Crystal, Case, Method, Remark, "log10(k∞,max/s⁻¹) at 200 °C", "log10(k∞,max/s⁻¹) at 300 °C", "log10(k∞,max/s⁻¹) at 400 °C"
gas-phase reaction TaF4(hmds) → TaF4 + hmds, hmds: bis(trimethylsilyl)amido, a collision-limit estimate on r2SCAN-D4//PBE0-D3(BJ), not checked against measurements, -25.2, -17.1, -11.4
gas-phase reaction NiMe2(tmeda) → NiMe(tmeda) + Me, tmeda: tetramethylethylenediamine, a collision-limit estimate on ωB97M(2)//PBE0-D3(BJ), not checked against measurements; far from the other functionals, -7.8, -3.0, 0.4